DFT results

CdHgSSe(11-20) surface in P3m1, film thickness 4.2 Å
functional: DFT-PBEsol
calculated energy band gap: 1.84 eV

Ag3Mg, (0001) thin film, ~7 Å thick, outermost Ag replaced by Zn
functional: DFT (r2SCAN)
calculated energy band gap: 0.00 eV